Calculated properties

Formula	Space group	System	Method	Remark	Result
ZnO (P63mc) with Ti on 1.39% of the Zn sites (5.9×10²⁰ cm⁻³)	-	periodic array of neutral dopants, at the undoped r2SCAN lattice, no spin-orbit coupling	LAK on r2SCAN geometries	not checked against measurements	mean energy of the second-lowest Ti d level in the conduction band (above the valence band edge) 2.95 eV; bottom of the second-lowest Ti d level in the conduction band (above the valence band edge) 2.94 eV; top of the second-lowest Ti d level in the conduction band (above the valence band edge) 3.01 eV; filling of the second-lowest Ti d level in the conduction band 0.0 %; share on Ti of the second-lowest Ti d level in the conduction band 79 %
rutile tin dioxide	P42/mnm	Ga_Sn–Ga_Sn, charge -1, spin 1/2, about Cs symmetry, nucleus: Sn with 6 O at 2.06 to 2.09 Å, 4.76 Å from the atom with the most spin, mean of 2 alike	r2SCAN on HSE06 geometries	the isotropic part lacks core polarization	isotropic ¹¹⁹Sn hyperfine coupling a 21.3 MHz; axial ¹¹⁹Sn hyperfine coupling b (A∥ = a + 2b) -0.84 MHz
fluorinated α-Al2O3(0001), with 10.2 F per nm²	-	ligand transfer F* + SiCl4 → Cl* + SiFCl3, which hands Cl to a top Al atom (originally bonded to 2 O and 2 F; already with 1 Cl in place of as many F), 1.37 nm² cell	r2SCAN+rVV10	the starting surface has a lower form	Bader charge of the reacting Al atom at the transition state 2.54 e; Bader charge of the reacting F atom at the transition state -0.91 e; Bader charge of the reacting Si atom at the transition state 2.97 e; Bader charge of the reacting Cl atom at the transition state -0.74 e
interstitial H near the interface of SiO2 on relaxed Si0.25Ge0.75(001)	-	site in a-SiO2 at 5.7 Å from interface no. 2, bound to 1 O in the +1 state and to 1 Si in the -1 state	HSE06 hybrid DFT	one site in one model; its depth differs with its charge; this method missed its lab check	effective correlation energy U (charge 0) -1.31 eV
amorphous In-Zn-O with In:Zn = 5:1	-	O atom (bonded to 4 In; 3.58 Å from the defect) at interstitial H (charge -1; as a hydroxyl; nearest metals In at 2.6 Å, In at 3.0 Å, In at 3.0 Å, In at 3.3 Å and In at 3.3 Å)	r2SCAN meta-GGA	such values missed their lab check; a learned potential made the glass; the structure isn't a minimum in HSE06; it may ionize in a larger cell; metals trap two of the electrons, and in HSE06 such forms are almost never as stable as charge +1; includes a lasting rearrangement of the glass	quadrupole coupling C_Q of ¹⁷O 2.01 MHz; field-gradient asymmetry η 0.61
gas-phase proton-transfer reaction Si(CH3)4 + CH3OH → Si(CH3)3(OCH3) + CH4	-	-	PBE0-D3(BJ)//ωB97X-D3(BJ)	the same calculation in ωB97M-V missed its lab check on activation energies	activation enthalpy at 298 K (from separated reactants, singlet path) 182.4 kJ/mol
reaction 4 TiCpCl3(g) + 2 SiH4(g) → TiSi2(s) + 3 TiCl4(g) + 26/3 C2H2(g) + 8/3 CH4(g)	-	-	CCSD(T) with measured sublimation enthalpies and rev-vdW-DF2's formation energy of the solid	-	reaction enthalpy at 298 K 16.41 eV
amorphous multicomponent oxide with In, Ga and Zn cations in a mole ratio of 1:3:2	-	Zn atom (bonded to 4 O; 3.92 Å from the defect) at an O vacancy holding two H (charge 0; as two H on metals; the missing O was bonded to 1 Ga and 3 Zn; nearest metals Zn at 1.7 Å, Zn at 2.0 Å, Ga at 2.3 Å, Zn at 2.9 Å and Ga at 3.2 Å)	r2SCAN meta-GGA	not checked against measurements; a learned potential made the glass; with the core hole its sign may differ	initial-state Zn 1s binding-energy shift (relative to its element's mean in the defect-free film) -0.74 eV; initial-state Zn 1s binding-energy shift (relative to the same atom without the defect) -0.74 eV
bixbyite indium oxide	-	Mg_In, on In bonded to 6 O at 2.19 Å on average, magnetization 1 μB per cell at charge 0 and 0 μB per cell at charge -1, not the lowest-energy form at charge -1	r2SCAN meta-GGA	the same atoms are lower as another defect; from an extrapolated curve; such barriers missed their lab check, and real ones can be far lower	Marcus capture barrier (electron capture at charge 0) 0.19 eV
an extra Co atom in amorphous SiOₓ with x = 1.5	-	charge +2, Fermi level at mid-gap, mean over cells' lowest sites	DD-PBE0 on r2SCAN geometries	not checked against measurements; the glass is a bond-switching model; this method may prefer other sites	solution energy (against a free Co atom) 1.46 eV
α-cristobalite SiO2(101) at a surface chlorine coverage of 4.9 nm⁻²	-	Al atom (in C2H6Al; bonded to 2 C, and to Cl of the surface) of reacted AlMe3 (split into C2H6AlCl (with Cl from the slab, with no bond to the surface) and CH3 (on Si)), areal coverage of 0.61 per square nanometer	HSE06 ΔSCF on r2SCAN+rVV10 geometries	not checked against measurements; other products may be lower	core-level Al 2p3/2 binding-energy shift (relative to Al bonded to 3 C in gaseous AlMe3) 0.04 eV
HfZrO4	Pc	N on O's site next to Sc on Hf's site, polar orthorhombic phase, Hf and Zr in alternate (001) planes, charge +1, spin 1/2, on the O site with 2 Hf and 1 Zr at a mean 2.11 Å, about C1 symmetry, nucleus: Zr with 6 O at 2.04 to 2.24 Å and 1 N at 2.21 Å, 2.21 Å from the atom with the most spin	DD-PBE0 on HSE06 geometries	-	quadrupole coupling eQVzz/h of ⁹¹Zr 25.6 MHz; net spin on the atom (in its Voronoi cell) -0.009 electrons